| Compound | Case | Method | Remark | Principal ¹⁰⁷Ag hyperfine coupling constant of smallest magnitude [MHz] | Principal ¹⁰⁷Ag hyperfine coupling constant of intermediate magnitude [MHz] | Principal ¹⁰⁷Ag hyperfine coupling constant of largest magnitude [MHz] | Core-polarization part of the isotropic ¹⁰⁷Ag hyperfine coupling [MHz] |
|---|---|---|---|---|---|---|---|
| wurtzite zinc oxide | V$_\text{O}$-Ag$_\text{Zn}$ associate, charge +2, spin 1/2, about Cs symmetry, nucleus: Ag with 3 O at 2.04 to 2.13 Å, part of the defect and with the most spin | DFT-HSE06 | transition-metal guests' couplings missed their lab check; the orbital term is left out, and may be large | 64.8 | 65.7 | 147 | 15.7 |